r2SCAN on HSE06 geometries run on wurtzite GaN (space group P6₃mc), Fe–In complex (Fe_{Ga}–In_{Ga}), charge +1, spin 2, about Cs symmetry, nucleus: Ga with 4 N at 1.93 to 1.96 Å, 3.22 Å from the atom with the most spin, mean of 2 alike finished: quadrupole coupling eQVzz/h of ⁶⁹Ga = 8.77 MHz, net spin on the atom (in its Voronoi cell) = 0.013 electrons
DD-PBE0 on HSE06 geometries run on monoclinic Ga₂O₃, In–vacancy complex (In_{Ga}–V_{O}), charge +1, spin 1/2, on the Ga site with 4 O at a mean 1.84 Å and the O site with 3 Ga at a mean 1.91 Å, about Cs symmetry, nucleus: Ga with 5 O at 1.90 to 2.03 Å, 3.31 Å from the atom with the most spin, mean of 2 alike (remark: this charge is never the stable one) finished: quadrupole coupling eQVzz/h of ⁶⁹Ga = 24.3 MHz, net spin on the atom (in its Voronoi cell) = 0.068 electrons
DD-PBE0 on HSE06 geometries run on indium gallium zinc oxide InGaZnO₄ (space group P2/m), Li–F complex (Li_{Zn}–Fᵢ), Ga and Zn ordered in rows, charge +1, spin 3/2, about C1 symmetry, nucleus: Ga with 5 O at 1.85 to 2.07 Å, 4.31 Å from the atom with the most spin finished: quadrupole coupling eQVzz/h of ⁶⁹Ga = 10.8 MHz, net spin on the atom (in its Voronoi cell) = -0.013 electrons